compound & symmetry & system & theory & remark & result & experimental value \\
\hline
orthorhombic CrTiHfN$_3$ (010) & Imm2 & 6.5 Å film & vdW-DF-cx & - & WF 3.18 eV & - \\
Sb$_2$SeTe$_2$ & - & neutral antisite Te on the Se sublattice in a sheet, 35-atom cell & r²SCAN & doubtful & CBM depth below vacuum 4.39 eV & - \\
MnSnH3 & Cmcm & - & PBE+D3(BJ) & - & cell volume per atom 9.0 Å³/atom & - \\
tetragonal TiTaRu$_2$ & P4/mmm & - & PET-MAD-S 1.6 (machine-learned potential) & - & frequency of the lowest Γ-point optical mode (negative values denote imaginary frequencies) 126.0 cm^-1 & - \\
AlBP2 & - & sheet & PBE+D4 & - & CBM depth below vacuum 3.68 eV & - \\
InGaS2 & P63mc & - & WC & - & average electron effective mass 0.15 m_0 & - \\
In4Ga2TeSe5 & Cm & sheet, 1 layer & optB88-vdW & doubtful & CBM depth below vacuum 4.80 eV & - \\
hexagonal Nb$_3$VN$_4$ & P$\bar{6}$m2 & - & r²SCAN & - & calculated band gap 0.00 eV & - \\
rhombohedral Hf$_2$Ti$_2$C$_3$N & R$\bar{3}$m & neutral C interstitial, 32-atom cell, from the pure elements & PBEsol & - & defect formation energy 3.62 eV & - \\
monoclinic GaAl$_3$PAs$_3$ (010) & Cm & 6.0 Å film & SCAN & - & valence band maximum below the vacuum level 5.61 eV & - \\
MnP-type RhGe (001) & - & 12.9 Å film & PBEsol & - & average nearest-neighbour interatomic distance 2.443 Å; separation of the film's two opposite outermost atomic planes 11.76 Å; minimum atomic pair distance r$_{min}$ 2.422 Å & - \\
trigonal Ga$_3$PAsSb (11$\bar{2}$0) & P3m1 & 6.1 Å film & PBEsol & - & average nearest-neighbour interatomic distance 2.430 Å; separation of the film's two opposite outermost atomic planes 4.936 Å; minimum atomic pair distance r$_{min}$ 2.325 Å & - \\
monoclinic ordered Ga$_{0.5}$Al$_{0.5}$As (010) & Cm & 6.0 Å film & PBE & - & valence band maximum below the vacuum level 5.08 eV & - \\
monoclinic Ni$_3$Au$_2$Ag$_3$Sn$_4$ & P2/m & - & BLYP & - & electronic DOS in a window of about ±0.4 eV centered on the Fermi energy 0.486 states/eV per atom & - \\
monoclinic ordered Al$_{0.5}$In$_{0.5}$N & Cm & - & GW (G0W0 from PBE) & - & calculated band gap 2.39 eV & Al0.5In0.5N (alloy, wurtzite, P63mc): optical gap = 2.56 eV (film, sputtered on sapphire, degenerate n-type 10^20-10^21 cm-3, Burstein-Moss shifted) \\
hexagonal InS & P6$_3$/mmc & isolated sheet, 1 layer & LDA & - & harmonic mean of the directional hole effective masses 4.165 m_0 & - \\